Calculated properties

Formula & Symmetry & Case & Theory & Remark & Result \\
\hline
Mn5Au & Cmmm & - & LDA & - & density of states within about 0.4 eV of the Fermi level 1.335 states/eV per atom; largest spin moment on one atom 3.426 μB \\
Nb1 Se12 Y6 & R-3 & - & SOGGA & - & density of states within about 0.4 eV of the Fermi level 0.493 states/eV per atom \\
S1 Sc6 Sn1 Te4 & C2/m & on the lattice of Sc6GeTe4S & LDA & - & density of states within about 0.4 eV of the Fermi level 0.502 states/eV per atom \\
V2Mo2Se3Te5 & Cm & at 8 GPa & LDA & - & density of states within about 0.4 eV of the Fermi level 0.601 states/eV per atom \\
Co4 Nb1 Ta1 & P6₃mc & spins ferromagnetic & WC & - & density of states within about 0.4 eV of the Fermi level 1.444 states/eV per atom; spin polarisation near the Fermi level -2.84 %; largest spin moment on one atom 0.190 μB \\
C1 Ge6 Pb5 & Pm & - & rSCAN & - & density of states within about 0.4 eV of the Fermi level 0.389 states/eV per atom \\
Mo7 W5 & P2/m & - & PBEsol & doubtful & density of states within about 0.4 eV of the Fermi level 0.557 states/eV per atom \\
In3 Rh1 & Pnma & at 4 GPa & LDA & - & density of states within about 0.4 eV of the Fermi level 0.407 states/eV per atom \\
Ca3 N6 W2 & I4/mmm & - & vdW-DF-cx & - & density of states within about 0.4 eV of the Fermi level 0.099 states/eV per atom \\
Se3 Te1 W1 Zr1 & P-3m1 & - & rev-vdW-DF2 & - & density of states within about 0.4 eV of the Fermi level 0.262 states/eV per atom \\
Sr3In2O4Te2 & R-3m & - & rVV10 & - & density of states within about 0.4 eV of the Fermi level 0.254 states/eV per atom \\
Ag2 Ca1 Se4 & I4₁/a & at 1 GPa & r²SCAN & - & density of states within about 0.4 eV of the Fermi level 0.288 states/eV per atom \\
As1 Ga5 N7 Sb3 & P3m1 & on the lattice of Ga5Al3N7As & HSE06 & - & density of states within about 0.4 eV of the Fermi level 0.115 states/eV per atom \\
Co2 Ga2 Ir1 Mn2 Pd1 & P-4m2 & - & r²SCAN & - & density of states within about 0.4 eV of the Fermi level 0.415 states/eV per atom; spin polarisation near the Fermi level 13.60 %; largest spin moment on one atom 3.568 μB \\
C3 Ge2 Pb7 & Cm & - & r2SCAN+rVV10 & - & density of states within about 0.4 eV of the Fermi level 0.337 states/eV per atom \\
Co1 Ir1 W2 & Pmma & - & r²SCAN & - & density of states within about 0.4 eV of the Fermi level 0.744 states/eV per atom \\
Cu2 Ge1 Te3 & Cc & - & PBEsol & - & density of states within about 0.4 eV of the Fermi level 0.260 states/eV per atom; energy relative to the Imm2 order 2.842 meV/atom \\
Fe6 In2 Pb3 Sn1 & Imm2 & at 6 GPa & r²SCAN & not the ground state & density of states within about 0.4 eV of the Fermi level 0.510 states/eV per atom; spin polarisation near the Fermi level -26.31 %; largest spin moment on one atom 2.545 μB \\
Au2SiTe3 & Cm & - & MGGAC & - & density of states within about 0.4 eV of the Fermi level 0.340 states/eV per atom \\
Ba3 Fe2 Nb1 S9 & P-3m1 & at 2 GPa & AM05 & - & density of states within about 0.4 eV of the Fermi level 0.610 states/eV per atom; spin polarisation near the Fermi level -35.54 %; largest spin moment on one atom 2.836 μB \\
Hf1 Mn4 Ti6 Zr1 & I4/mmm & at 15 GPa & PBEsol & doubtful: the average over energy may be far from the value at the Fermi level itself, and can even change the other way & density of states within about 0.4 eV of the Fermi level 1.122 states/eV per atom \\
Al2 C1 Mo3 & P4₁32 & - & r²SCAN & - & density of states within about 0.4 eV of the Fermi level 0.629 states/eV per atom \\
Hg1 Pb1 Se6 Sn4 & P2/m & +3% biaxial strain in the (010) plane & WC & - & density of states within about 0.4 eV of the Fermi level 0.181 states/eV per atom \\
SrCa3Hf4Sb8 & R-3m & at 2 GPa & r²SCAN & - & density of states within about 0.4 eV of the Fermi level 0.192 states/eV per atom \\